First-principles data

[r2SCAN+rVV10 with HSE06 band edges] BaCaMgSbP (Cmc21), C on P's site, in the growth that favours it most: energy of defect formation with the Fermi level at the gap centre = 2.25 eV
[HSE06] melilite-type Sr2ZnGe2O7, (100) slab, terminated by half a layer of ZnO over O, from the bulk band edges: EA = 2.31 eV
[r2SCAN with HSE06 band edges] Cd1 Cu2 Se3 Si1 Te1 (No. 8), Cr_{Cu} defect, optimal growth conditions for forming the defect: charge-state +1 formation energy (EF at the VB maximum) = 0.77 eV, charge-state 0 formation energy (EF at the VB maximum) = 1.54 eV
[HSE06] diamond cubic silicon (No. 227), (S_{Si}–Ga_{Si}) defect complex: pairing energy (energy released on pairing) for EF at the VBM = 1.52 eV, pairing energy (energy released on pairing) for EF at midgap = 1.49 eV, pairing energy (energy released on pairing) for EF at the CBM = 0.86 eV, pairing energy (energy released on pairing) for neutral pair from neutral constituents = 2.00 eV
[r2SCAN] N5 Zr4 (No. 12), (201) slab, terminated by N over ZrN: surface energy γ = 1.29 J m⁻²
[HSE06] bismuth tungstate (Bi2WO6) (No. 41), V_{Bi} defect (remark: By its imaginary polar vibration the perfect crystal would distort at 0 K, and these numbers are for the undistorted form): charge-state transition level (3+/2+) referenced to the VBM = 0.14 eV, charge-state transition level (3+/2+) under the CBM = 3.16 eV, charge-state transition level (2+/+) referenced to the VBM = 1.12 eV, charge-state transition level (2+/+) under the CBM = 2.19 eV, charge-state transition level (+/3−) referenced to the VBM = 1.24 eV, charge-state transition level (+/3−) under the CBM = 2.06 eV
[r2SCAN] cuprous oxide (Cu2O) (No. 11), (11-1) slab, terminated by half a layer of Cu over O: tensile surface stress τ averaged over in-plane directions = 0.1 N/m
[r2SCAN with HSE06 band edges] Cu2 Ge1 S2 Se2 Zn1 (No. 31), H_{i} defect, optimal growth conditions for forming the defect: charge-state +1 formation energy (EF at the VB maximum) = 1.09 eV, charge-state -1 formation energy (EF at the VB maximum) = 2.90 eV
[r2SCAN] Mg2ScCr3S8 (R-3m), (0001) surface, ending in half a plane of Sc over Mg: shift of the outer Sc atoms toward the vacuum, relative to the slab midplane = -0.41 Å
[r2SCAN] Au1 P1 Si1 (No. 160), (11-20) slab, terminated by Au1 P1 Si1 over Au1 P1 Si1: shift of the outer Au atoms toward the vacuum, relative to the slab midplane = -0.42 Å, shift of the outer Si atoms toward the vacuum, relative to the slab midplane = -0.48 Å, shift of the outer P atoms toward the vacuum, relative to the slab midplane = 0.14 Å
[HSE06] tetragonal tin monoxide (No. 129), interstitial Ta (Ta_{i}) diffusion, triply positive (remark: r2SCAN's barrier changed by +0.70 eV from the smaller supercell to the larger, so it may not be converged in the cell's size): migration barrier in the (0 0 1) plane = 1.96 eV
[HSE06] As1 Ca1 O5 Sc1 (No. 15), (100) slab, terminated by O over O and CaScOAs, from the bulk band edges: EA = 2.68 eV
[r2SCAN] Co2 In1 U2 (No. 127), (201) slab, terminated by Co over U: local moment on the cobalt atoms nearest the surface = 0.66 μB, local moment on the uranium atoms nearest the surface = 2.39 μB
[r2SCAN] Fe6Si (R-3m), (10-11) surface, ending in half a plane of Si over Fe: WF = 4.26 eV
[HSE06] Ba3 O9 W1 Y2 (No. 164), (10-11) slab, terminated by BaO over Y, from the bulk band edges: EA = 1.83 eV
[r2SCAN+rVV10 with HSE06 band edges] yttrium(III) telluride (Y2Te3) (No. 166), Ca_{Y} defect, optimal growth conditions for forming the defect: charge-state +1 formation energy (EF at the VB maximum) = 2.28 eV, charge-state 0 formation energy (EF at the VB maximum) = 1.56 eV, charge-state -1 formation energy (EF at the VB maximum) = 1.62 eV